Relaxed structures from a DFT study of interstitial Li at the perfect screw dislocation in GaP (F-43m)

They can include metastable forms and reference structures, such as a clean host or a free molecule. Learned potentials proposed many of the starting structures, and made any amorphous part.

The defect in the dipole's cell (Ga288LiP288, charge +1), relaxed in r2SCAN:
577
Lattice="20.4179 -18.8984 1.9269 19.8643 18.8984 -1.9277 0 0 15.4207" pbc="T T T"
Ga 28.942 9.844 -0.936
P 13.31 8.982 -0.715
P 26.703 9.105 -0.725
Ga 13.305 6.622 -0.645
Ga 15.533 9.784 -0.572
Ga 24.449 13.036 -0.572
P 17.794 5.888 -0.482
P 24.477 5.947 -0.54
Ga 20.014 6.698 -0.466
P 20.006 9.058 -0.508
Ga 22.23 9.867 -0.545
P 15.533 12.146 -0.54
P 22.223 12.228 -0.487
Ga 17.753 12.955 -0.454
Ga 17.822 3.531 -0.341
P 17.732 15.315 -0.312
Ga 19.945 16.136 -0.284
Ga 39.161 0.386 0.024
P 19.873 18.491 -0.028
Ga 5.565 0.459 0.098
Ga 28.864 0.518 0.273
P 24.703 -3.513 0.378
Ga 13.576 -2.841 0.368
P 5.475 2.805 0.371
Ga 34.603 3.478 0.418
Ga 26.926 -2.701 0.469
P 32.379 2.63 0.588
Ga 7.7 3.553 0.61
Ga 11.35 -6.05 0.743
P 11.394 -3.733 0.663
P 7.7 5.924 0.713
P 29.222 -6.68 0.814
Ga 30.074 6.709 0.887
P 30.08 9.064 0.949
Ga 9.932 6.667 1.03
P 9.938 9.035 0.951
P 9.089 -6.697 1.073
Ga 31.441 -5.912 1.153
P 31.421 -3.511 1.244
P 27.822 6.011 1.171
Ga 12.178 9.778 1.165
Ga 25.585 9.889 1.243
P 12.237 2.678 1.295
Ga 27.792 3.688 1.289
P 14.438 5.856 1.326
P 25.589 12.253 1.311
Ga 16.662 6.656 1.423
Ga 23.357 6.732 1.397
P 16.656 9.017 1.372
P 23.357 9.092 1.367
Ga 18.879 9.824 1.421
Ga 14.405 12.929 1.373
P 4.554 -3.499 1.521
Ga 33.669 -2.811 1.52
Ga 6.767 -2.662 1.453
P 10.302 -0.552 1.503
P 25.61 2.795 1.521
Ga 14.452 3.493 1.47
P 21.138 5.92 1.469
P 18.87 12.184 1.469
Ga 21.091 12.995 1.465
P 18.946 2.742 1.622
Ga 21.157 3.56 1.606
P 21.059 15.352 1.617
P 33.532 -0.458 1.83
Ga 12.441 0.353 1.846
Ga 25.582 0.422 1.825
P 16.823 -0.434 1.949
P 23.404 -0.381 1.91
Ga 2.201 0.421 1.927
Ga 19.026 0.389 1.898
Ga 35.781 0.36 1.929
P 6.686 -0.324 2.006
P 19.226 -16.157 2.203
Ga 21.443 -15.337 2.218
P 21.334 -3.548 2.203
Ga 16.886 -2.79 2.19
Ga 23.546 -2.729 2.242
P 14.673 -3.603 2.315
P 35.735 2.707 2.297
Ga 4.362 3.585 2.311
P 21.416 -12.978 2.351
Ga 16.944 -12.246 2.396
Ga 23.64 -12.174 2.425
P 16.933 -9.884 2.446
Ga 19.159 -9.077 2.398
P 19.147 -6.716 2.35
Ga 14.685 -5.961 2.444
Ga 21.368 -5.907 2.355
P 14.713 -13.053 2.492
P 23.636 -9.81 2.453
P 25.864 -6.642 2.512
P 28.127 -3.487 2.525
Ga 10.197 -2.799 2.5
Ga 25.861 -9.006 2.583
P 8.825 2.884 2.624
Ga 31.223 3.508 2.642
Ga 12.46 -9.101 2.656
P 12.461 -6.748 2.669
Ga 28.103 -5.868 2.686
P 31.223 5.874 2.73
Ga 8.744 0.563 2.897
Ga 28.875 0.571 2.894
Ga 28.946 9.864 2.926
P 11.078 5.869 3.023
P 32.6 -6.76 3.075
Ga 7.963 -5.859 3.062
P 28.968 2.889 3.134
Ga 11.077 3.496 3.121
P 13.299 9.014 3.142
P 26.709 9.105 3.143
P 7.987 -3.484 3.221
Ga 30.336 -2.811 3.241
Ga 13.307 6.646 3.212
Ga 26.7 6.748 3.151
P 24.479 5.952 3.318
P 20.004 9.051 3.347
Ga 15.529 9.796 3.282
Ga 22.227 9.86 3.311
P 15.522 12.159 3.314
Ga 24.447 13.027 3.278
P 34.814 -3.608 3.427
Ga 24.489 3.595 3.441
P 17.787 5.877 3.373
Ga 20.009 6.69 3.388
P 22.222 12.22 3.366
Ga 17.745 12.963 3.402
Ga 3.408 -2.724 3.506
P 15.588 2.701 3.456
Ga 17.808 3.516 3.515
P 17.718 15.324 3.546
Ga 37.029 -2.793 3.554
P 22.282 2.777 3.551
Ga 19.932 16.142 3.576
P 26.818 -0.33 3.741
P 3.266 -0.378 3.836
P 20.146 -0.407 3.846
P 36.967 -0.436 3.797
Ga 15.63 0.356 3.818
Ga 22.334 0.423 3.817
Ga 39.174 0.388 3.847
P 19.848 18.497 3.84
P 13.383 -0.459 3.919
Ga 5.447 0.427 3.919
Ga 32.589 0.358 3.9
P 22.565 -16.123 4.123
P 18.008 -3.581 4.13
Ga 20.218 -2.761 4.103
Ga 18.096 -15.378 4.161
P 24.692 -3.502 4.228
Ga 13.525 -2.808 4.223
P 30.454 -0.559 4.241
P 5.486 2.797 4.228
P 18.068 -13.017 4.303
Ga 20.293 -12.206 4.287
P 20.283 -9.844 4.328
P 22.499 -6.674 4.307
Ga 18.031 -5.94 4.272
Ga 26.904 -2.673 4.295
Ga 34.602 3.5 4.285
P 24.759 -12.955 4.358
Ga 15.817 -9.106 4.39
Ga 22.509 -9.038 4.365
P 15.811 -6.748 4.357
Ga 24.725 -5.868 4.395
Ga 13.595 -12.261 4.464
Ga 26.984 -12.17 4.529
P 13.592 -9.907 4.532
P 26.984 -9.811 4.533
P 11.278 -3.507 4.499
P 32.383 2.681 4.459
Ga 7.69 3.67 4.506
Ga 11.3 -5.9 4.593
P 7.684 6.001 4.582
P 29.229 -6.705 4.671
Ga 30.072 6.679 4.72
Ga 29.22 -9.067 4.753
P 9.941 9.044 4.808
P 30.079 9.042 4.794
P 9.079 -6.669 4.937
Ga 9.937 6.68 4.884
Ga 31.489 -6.061 4.999
P 27.839 5.934 5.037
P 31.536 -3.74 5.076
Ga 27.826 3.569 5.141
Ga 12.178 9.782 5.052
Ga 25.575 9.891 5.097
P 12.224 2.63 5.18
P 14.431 5.838 5.178
P 16.654 9.014 5.222
P 23.352 9.087 5.224
P 25.574 12.248 5.17
Ga 14.406 12.924 5.243
Ga 6.786 -2.698 5.281
Ga 14.445 3.469 5.333
P 21.134 5.92 5.324
Ga 16.657 6.649 5.277
Ga 23.353 6.727 5.253
Ga 18.879 9.823 5.273
P 18.873 12.186 5.318
Ga 21.096 12.998 5.316
P 4.561 -3.513 5.369
Ga 33.719 -2.847 5.374
P 25.609 2.808 5.376
Ga 8.716 0.521 5.514
P 18.944 2.741 5.473
Ga 21.155 3.562 5.457
P 21.07 15.359 5.464
Ga 25.688 0.461 5.642
P 33.786 -0.488 5.697
P 16.818 -0.442 5.745
Ga 19.012 0.386 5.722
P 6.578 -0.373 5.794
P 23.479 -0.368 5.76
Ga 2.193 0.421 5.813
Ga 35.938 0.364 5.787
Ga 12.352 0.318 5.915
Ga 16.877 -2.795 6.03
P 19.228 -16.158 6.053
Ga 21.443 -15.343 6.069
P 14.666 -3.612 6.139
P 21.344 -3.54 6.065
Ga 23.557 -2.718 6.102
P 35.759 2.705 6.143
P 21.418 -12.983 6.205
P 19.151 -6.71 6.21
Ga 21.374 -5.902 6.214
Ga 4.358 3.584 6.152
Ga 16.946 -12.237 6.254
Ga 23.641 -12.177 6.28
P 16.936 -9.877 6.306
P 23.632 -9.817 6.307
Ga 19.162 -9.071 6.256
Ga 14.681 -5.97 6.284
P 28.085 -3.522 6.347
P 14.719 -13.039 6.357
Ga 25.86 -9.029 6.433
P 25.852 -6.665 6.36
P 8.82 2.76 6.413
Ga 12.454 -9.11 6.475
P 12.452 -6.752 6.464
Ga 28.083 -5.889 6.528
P 30.439 -0.582 6.535
Ga 31.188 3.511 6.507
Ga 10.196 -2.894 6.569
P 31.207 5.875 6.586
Ga 28.943 9.841 6.775
Ga 7.942 -5.871 6.931
Ga 30.331 -2.91 6.878
P 10.29 -0.57 6.91
P 11.065 5.863 6.873
P 32.597 -6.757 6.986
P 28.962 2.772 7.042
Ga 11.038 3.496 6.951
Ga 26.696 6.748 6.976
P 13.309 8.981 6.995
P 26.704 9.099 6.987
P 7.947 -3.51 7.109
Ga 13.305 6.622 7.065
Ga 15.533 9.784 7.138
Ga 24.448 13.037 7.138
P 17.794 5.888 7.229
P 24.479 5.945 7.17
Ga 20.014 6.698 7.244
P 20.006 9.058 7.203
Ga 22.229 9.867 7.166
P 15.533 12.145 7.17
P 22.223 12.228 7.224
P 34.811 -3.614 7.313
P 15.613 2.708 7.317
Ga 24.486 3.587 7.305
Ga 17.753 12.955 7.256
Ga 37.023 -2.797 7.425
Ga 3.422 -2.716 7.354
P 22.275 2.776 7.404
Ga 17.822 3.53 7.37
P 17.732 15.315 7.398
Ga 19.945 16.136 7.426
Ga 32.499 0.318 7.534
Ga 22.325 0.42 7.644
P 3.348 -0.367 7.695
P 20.12 -0.403 7.69
P 26.703 -0.38 7.655
P 36.965 -0.442 7.71
Ga 15.79 0.366 7.67
Ga 39.161 0.387 7.734
P 19.874 18.491 7.682
P 13.64 -0.486 7.756
Ga 5.565 0.459 7.809
Ga 28.835 0.523 7.864
P 22.558 -16.121 7.982
Ga 18.107 -15.369 8.016
P 17.992 -3.575 7.983
Ga 20.205 -2.758 7.954
Ga 20.297 -12.205 8.141
Ga 18.021 -5.936 8.127
P 24.698 -3.519 8.087
Ga 13.576 -2.842 8.079
P 5.475 2.805 8.082
Ga 34.592 3.473 8.12
P 18.075 -13.013 8.156
P 24.761 -12.953 8.216
P 20.285 -9.845 8.182
Ga 15.806 -9.101 8.246
Ga 22.51 -9.041 8.221
P 15.798 -6.74 8.213
P 22.499 -6.68 8.164
Ga 24.724 -5.88 8.25
Ga 26.919 -2.71 8.168
Ga 13.581 -12.248 8.32
P 32.367 2.629 8.275
Ga 7.7 3.553 8.32
Ga 26.981 -12.152 8.414
P 13.572 -9.883 8.387
P 26.984 -9.795 8.402
P 11.394 -3.734 8.373
P 7.7 5.924 8.423
P 29.221 -6.684 8.522
Ga 11.349 -6.051 8.454
Ga 29.226 -9.055 8.612
Ga 30.079 6.69 8.576
Ga 9.932 6.666 8.74
P 9.938 9.034 8.662
P 30.082 9.05 8.655
P 9.088 -6.699 8.785
Ga 31.443 -5.923 8.858
P 31.428 -3.525 8.938
Ga 27.804 3.673 8.935
P 27.826 6.001 8.883
Ga 12.178 9.777 8.877
P 12.237 2.678 9.006
P 14.437 5.856 9.036
Ga 25.585 9.889 8.95
P 25.589 12.254 9.02
Ga 16.662 6.656 9.134
Ga 23.358 6.731 9.104
P 16.656 9.017 9.083
P 23.357 9.091 9.077
Ga 18.879 9.824 9.131
Ga 14.405 12.926 9.083
P 4.554 -3.499 9.231
Ga 33.673 -2.818 9.229
Ga 6.767 -2.661 9.163
P 10.302 -0.552 9.214
P 25.617 2.794 9.23
Ga 14.452 3.493 9.181
P 21.138 5.92 9.18
P 18.869 12.185 9.179
Ga 21.09 12.995 9.175
P 18.947 2.741 9.333
Ga 21.158 3.56 9.316
P 21.059 15.352 9.327
P 33.534 -0.463 9.524
Ga 25.58 0.423 9.537
P 23.404 -0.383 9.621
Ga 2.201 0.421 9.637
Ga 12.441 0.353 9.557
Ga 19.026 0.388 9.61
Ga 35.782 0.357 9.636
P 16.823 -0.434 9.66
P 6.686 -0.324 9.716
P 19.224 -16.157 9.915
Ga 21.441 -15.337 9.929
P 21.333 -3.549 9.913
Ga 16.886 -2.791 9.901
P 14.673 -3.605 10.026
Ga 23.545 -2.731 9.952
P 35.724 2.704 10.004
Ga 4.362 3.585 10.022
P 21.415 -12.978 10.062
Ga 16.939 -12.248 10.105
Ga 23.639 -12.175 10.135
Ga 19.157 -9.078 10.108
P 19.146 -6.717 10.06
Ga 21.367 -5.908 10.066
P 14.709 -13.058 10.199
P 16.931 -9.886 10.156
P 23.634 -9.812 10.164
P 25.86 -6.647 10.222
Ga 14.684 -5.963 10.154
P 28.114 -3.5 10.232
Ga 10.197 -2.799 10.21
Ga 25.86 -9.01 10.293
P 8.825 2.884 10.334
Ga 31.222 3.502 10.323
Ga 12.458 -9.106 10.363
P 12.461 -6.752 10.379
Ga 28.099 -5.88 10.395
P 31.22 5.867 10.435
Ga 28.872 0.506 10.464
Ga 8.744 0.564 10.608
Ga 28.948 9.861 10.629
P 11.078 5.869 10.734
P 32.6 -6.762 10.786
Ga 7.963 -5.859 10.771
P 28.954 2.863 10.826
Ga 11.077 3.496 10.832
Ga 26.698 6.751 10.85
P 7.987 -3.484 10.931
Ga 30.329 -2.875 10.927
Ga 13.306 6.647 10.923
P 13.298 9.015 10.854
P 26.71 9.107 10.851
P 24.48 5.952 11.027
Ga 15.529 9.796 10.993
Ga 22.227 9.86 11.02
P 15.522 12.159 11.026
Ga 24.447 13.028 10.988
P 34.815 -3.61 11.138
Ga 24.493 3.595 11.145
P 17.787 5.877 11.083
Ga 20.008 6.691 11.098
P 20.004 9.051 11.057
P 22.222 12.22 11.077
Ga 17.745 12.963 11.113
Ga 3.408 -2.724 11.216
P 15.588 2.701 11.166
Ga 17.808 3.516 11.225
Ga 37.03 -2.795 11.264
P 22.285 2.777 11.261
P 17.717 15.324 11.257
Ga 19.933 16.142 11.286
P 26.832 -0.333 11.447
P 3.266 -0.378 11.546
P 36.967 -0.436 11.505
Ga 15.629 0.356 11.529
Ga 22.338 0.422 11.529
P 13.383 -0.459 11.63
P 20.149 -0.406 11.558
Ga 32.609 0.332 11.598
Ga 5.447 0.427 11.63
Ga 39.175 0.387 11.557
P 19.848 18.497 11.55
P 22.565 -16.124 11.833
P 18.009 -3.581 11.841
Ga 20.219 -2.762 11.814
Ga 18.09 -15.379 11.872
P 24.692 -3.504 11.939
Ga 13.525 -2.808 11.933
P 30.465 -0.609 11.916
P 5.487 2.797 11.939
P 18.065 -13.019 12.012
Ga 20.291 -12.207 11.998
P 20.282 -9.845 12.038
P 22.498 -6.675 12.017
Ga 18.031 -5.94 11.983
Ga 26.903 -2.674 12.006
Ga 34.608 3.496 12.001
P 24.759 -12.955 12.069
Ga 15.816 -9.108 12.1
Ga 22.508 -9.039 12.075
P 15.811 -6.749 12.067
Ga 24.724 -5.87 12.106
Ga 13.594 -12.266 12.169
Ga 26.984 -12.171 12.24
P 13.591 -9.911 12.242
P 26.983 -9.812 12.244
P 11.279 -3.508 12.209
P 32.364 2.677 12.172
Ga 7.69 3.671 12.216
Ga 11.3 -5.901 12.301
P 7.684 6.001 12.292
P 29.227 -6.706 12.383
Ga 30.076 6.687 12.418
Ga 29.219 -9.069 12.465
P 9.941 9.045 12.52
P 30.08 9.047 12.501
P 9.08 -6.671 12.645
Ga 9.937 6.68 12.595
Ga 31.489 -6.066 12.711
P 27.84 5.957 12.743
P 31.533 -3.741 12.788
Li 29.912 1.632 12.81
Ga 12.177 9.785 12.764
Ga 25.575 9.893 12.805
P 12.224 2.63 12.89
Ga 27.798 3.611 12.852
P 14.431 5.838 12.888
P 16.654 9.014 12.933
P 23.352 9.087 12.933
P 25.574 12.249 12.879
Ga 6.786 -2.698 12.991
Ga 14.445 3.469 13.043
P 21.134 5.92 13.034
Ga 16.657 6.649 12.987
Ga 23.352 6.728 12.961
Ga 18.879 9.823 12.984
P 18.873 12.186 13.029
Ga 14.405 12.924 12.954
Ga 21.096 12.998 13.026
P 4.561 -3.513 13.079
Ga 33.721 -2.85 13.084
P 25.605 2.807 13.088
Ga 8.716 0.521 13.225
P 18.945 2.741 13.183
Ga 21.156 3.562 13.166
P 21.07 15.359 13.175
P 33.79 -0.49 13.411
Ga 19.013 0.386 13.433
Ga 25.707 0.459 13.358
P 6.578 -0.373 13.504
P 16.819 -0.441 13.455
P 23.492 -0.365 13.471
Ga 2.193 0.421 13.523
Ga 35.944 0.36 13.498
Ga 12.352 0.318 13.625
Ga 16.878 -2.794 13.74
P 19.226 -16.159 13.762
Ga 21.442 -15.343 13.778
P 14.667 -3.612 13.849
P 21.347 -3.539 13.776
Ga 23.561 -2.716 13.815
P 21.417 -12.983 13.915
P 19.152 -6.71 13.921
Ga 21.375 -5.901 13.924
P 35.759 2.701 13.858
Ga 4.359 3.584 13.861
Ga 16.945 -12.24 13.963
Ga 23.641 -12.177 13.99
P 16.935 -9.878 14.017
P 23.631 -9.816 14.018
Ga 19.161 -9.072 13.966
Ga 14.682 -5.969 13.994
P 14.713 -13.042 14.067
Ga 25.86 -9.028 14.144
P 25.852 -6.664 14.071
P 28.082 -3.519 14.061
P 8.82 2.76 14.124
Ga 12.456 -9.108 14.183
P 12.453 -6.75 14.173
Ga 28.082 -5.888 14.241
Ga 10.196 -2.894 14.278
P 30.442 -0.58 14.265
Ga 31.211 3.597 14.298
P 31.211 5.93 14.306
Ga 7.943 -5.872 14.639
Ga 30.327 -2.923 14.597
P 10.29 -0.57 14.62
P 11.065 5.863 14.584
P 32.595 -6.753 14.701
Ga 11.038 3.496 14.661
Ga 26.69 6.756 14.69
P 7.947 -3.511 14.818
P 28.963 2.804 14.772
P 34.808 -3.613 15.026
P 15.613 2.708 15.027
Ga 24.483 3.59 15.019
Ga 37.022 -2.797 15.136
Ga 3.422 -2.716 15.065
P 22.274 2.776 15.114
Ga 32.513 0.318 15.256
P 3.348 -0.367 15.405
P 20.123 -0.402 15.399
P 26.727 -0.367 15.372
P 36.964 -0.443 15.424
Ga 15.79 0.366 15.379
Ga 22.329 0.42 15.354
P 13.64 -0.486 15.466
P 22.559 -16.121 15.692
Ga 18.108 -15.369 15.726
P 17.994 -3.573 15.693
Ga 20.207 -2.757 15.664
Ga 18.024 -5.933 15.837
P 18.075 -13.013 15.866
P 24.761 -12.953 15.927
Ga 20.298 -12.204 15.851
P 20.286 -9.845 15.893
Ga 22.511 -9.039 15.931
P 15.8 -6.735 15.923
P 22.501 -6.678 15.874
Ga 13.597 -12.232 16.035
Ga 15.812 -9.095 15.957
Ga 24.727 -5.876 15.961
Ga 26.981 -12.15 16.124
P 13.577 -9.871 16.098
P 26.985 -9.793 16.113
Ga 29.227 -9.052 16.323
